Simulation summary

crystal	case	method	remark	C_Q (e²qQ/h) of ¹⁷O [MHz]	electric field gradient asymmetry parameter
low-density amorphous InGaZnO4 (5.53 g/cm³)	O atom (bonded to 3 In and 1 Zn; 3.03 Å from the defect) at interstitial H (charge +1; as a hydroxyl; nearest metals Zn at 2.4 Å, Zn at 2.5 Å, Zn at 2.7 Å, In at 3.1 Å and Ga at 3.4 Å)	DFT-r2SCAN	such values missed their lab check; a learned potential made the glass; includes a lasting rearrangement of the glass; the sign means little, as η is near 1	-2.24	0.98